When the $\mathrm{V_{Ge}}$-$\mathrm{V_{Ge}}$ associate in diamond-cubic Ge in #227 (at the measured lattice, charge -2, spin 1, about C2h symmetry, nucleus: Ge with 4 Ge at 2.45 to 2.49 Å, 2.49 Å from the atom with the most spin, mean of 4 alike) is calculated with HSE06 hybrid DFT (remark: the ground state is unsure; probably depends on the cell's size; the isotropic part lacks core polarization), the ⁷³Ge hyperfine principal value A$_{1}$ (ordered by increasing magnitude) is -3.50 MHz, the intermediate-magnitude principal value of the ⁷³Ge hyperfine tensor is -3.89 MHz and the largest-magnitude principal value of the ⁷³Ge hyperfine tensor is -5.74 MHz.